[r2SCAN] Nb3Ta4 (No. 191), biaxially strained by -3.6% in the (0001) plane: density of states within about 0.2 eV of the Fermi level = 0.760 states/eV per atom, energy relative to the unstrained cell = 54.56 meV/atom, mean in-plane stress, positive in tension = -14.92 GPa
[PBEsol] CuIn (C2/m): volume = 17.4 Å³/atom